We ran r2SCAN+rVV10 on monoclinic Ca(HSO4)2·H2O (C2/c, no. 15) and found that its density is 2.23 g/cm³ and its cohesive energy is 4.36 eV/atom. When tetragonal Cs2SrBr2Cl2 (I4/mmm, no. 139) is calculated with r2SCAN meta-GGA, the density is 3.34 g/cm³, the energy above competing phases is -3 meV/atom and the cohesive energy is 3.59 eV/atom. When orthorhombic RbAuTe (Pmma, no. 51) is calculated with r2SCAN+rVV10, the density is 6.41 g/cm³, the energy above competing phases is -52 meV/atom and the cohesive energy is 3.12 eV/atom. We ran GGA-PBE on TbBi2O4Br (P4/mmm) and found that its density is 8.29 g/cm³ and its energy above competing phases is -58 meV/atom.